Computed values

Formula & Symmetry & Case & Method & Remark & Result \\
\hline
Nb2Co3Ag & Ama2 & neutral Nb-on-Ag antisite, 36-atom cell, from the pure elements & GGA-PBEsol & - & formation energy E_f -1.34 eV \\
LaAg3Al (100) surface & #107 & 6.4 Å film & HSE06 & doubtful: it includes the strain energy of another functional's geometry & γ_surf 0.95 J/m^2 \\
YPtAu2 & I4/mmm & (100) surface, 4.1 Å film & r²SCAN & doubtful & average DOS within approximately ±0.2 eV of the Fermi level 0.549 states/eV per atom \\
Hf3BSe3 & P21/m & - & GGA-PBEsol & - & volume 19.3 Å3/atom \\
Fr2MoOCl5 (100) surface & #107 & 7.3 Å film & r²SCAN+D3(BJ)-ATM & doubtful: it includes the strain energy of another functional's geometry & γ_surf 0.15 J/m^2 \\
Ag2HgGeS2Se2 (110) surface & #42 & 5.8 Å film & HSE06 & - & ionization energy 6.37 eV \\
SrAg2SeTe (11-20) surface & #156 & 6.8 Å film & HSE06 & - & calculated bandgap energy 1.86 eV \\
Ca6NiSb2 & #189 & tin at the antimony position, 1 in 12 & PET-MAD-S 1.6 (machine-learned potential) & - & energy of substitution 0.96 eV \\
Sc2BiSbTe6 & #8 & 2D form, 1 layer & r²SCAN+D3(BJ) & doubtful & ionization energy 5.40 eV \\
ordered Hf0.5Zr2.5Ru2 (110) surface & #123 & 6.9 Å film & r²SCAN+SOC & - & calculated bandgap energy 0.00 eV \\
V3Rh7 & - & thin (100)-oriented layer, about 13 Å thick ({110} on the underlying cubic axes), with Co for the outermost Rh & GGA-PBEsol & doubtful & mean nearest-neighbor separation 2.477 Å; geometric thickness (center to center of the outermost atoms) 11.44 Å; first-neighbor distance from a substitutional site to the film's host atoms 2.355 Å \\
CaCuBi & - & thin (110)-oriented layer, about 9 Å thick, with Sr for the outermost Ca & r²SCAN & - & ionization energy 2.71 eV \\
PdNi4AlP & P4/mmm & Pt substituting for Pd, 1 in 4 & LDA & - & average DOS within approximately ±0.4 eV of the Fermi level 0.306 states/eV per atom \\
Ag2Cr2SiS6 (010) surface & #12 & 10.2 Å film & r²SCAN & not the ground state & γ_surf 0.74 J/m^2 \\
NaHgBiF6 & P3 & neutral F interstitial, 27-atom cell & HSE06 & - & calculated maximum bandgap in the neighbourhood of the Fermi energy 2.533 eV; calculated gap between the highest occupied and lowest unoccupied levels 2.533 eV; total magnetic moment per cell 1 μB; largest local magnetic moment (spin contribution) 0.694 μB \\
RbTlI2 (10-10) surface & #166 & 5.8 Å film & r²SCAN+SOC & doubtful: it includes the strain energy of another functional's geometry & γ_surf 0.16 J/m^2 \\
Pd5Zn2Si (100) surface & #55 & 13.4 Å film & GGA-PBEsol & - & calculated bandgap energy 0.00 eV \\
TiRh2Al & #139 & neutral vacant titanium site, 32-atom cell & r²SCAN & - & largest displacement of a host atom 0.097 Å \\
Sc2GaAl2N5 & #166 & neutral vacant scandium site, 40-atom cell, from the pure elements & GGA-PBEsol & - & formation energy E_f 8.71 eV \\
CaCu2P2 & #129 & neutral vacant copper site (4-fold site), 30-atom cell & vdW-DF & - & average DOS within approximately ±0.4 eV of the Fermi level 0.346 states/eV per atom \\
Ta2NiSi2 (100) surface & #12 & 8.3 Å film & TASK & - & calculated bandgap energy 0.00 eV \\
Y2CuAl3 & P3m1 & (11-20) surface, 4.4 Å film & r²SCAN & - & mean nearest-neighbor separation 2.645 Å; extent of the slab's atomic coordinates along the surface normal 3.280 Å; minimum distance between any two atoms 2.416 Å \\
ordered Hf0.4Zr0.6N (001) surface & #139 & 11.3 Å film & GGA-PBEsol & doubtful & vacuum work function 2.46 eV \\
ScZr2Fe & #62 & tungsten at the scandium position, 25% W & r²SCAN & - & cell length a 6.204 Å; b-axis lattice constant 8.931 Å; unit-cell edge length c 5.649 Å; average distance from the dopant site to its 2 nearest neighbors 2.360 Å; relative change in volume per atom -2.699 % \\